Calculated properties

Task: estimate the DFT (LDA) result for CsScMnCl$_{6}$ in P312 (on the lattice of CsScMnBr6).
Answer: maximum spin magnetic moment on a single atom 4.547 μ_B

Task: estimate the r2SCAN+SOC result for RbFeO6I in P312 (at 5 GPa).
Answer: maximum spin magnetic moment on a single atom 1.786 μ_B and maximum magnitude of the site-projected orbital moment 0.007 μ_B

Q: What does HSE03 give for YFe4Cu3O12 in Im-3 (spins parallel)?
A: The maximum spin magnetic moment on a single atom is 1.071 μ_B.

Q: What does DFT-PBEsol give for Na$_{2}$FeSnS$_{4}$ in Fmm2?
A: The maximum spin magnetic moment on a single atom is 3.166 μ_B.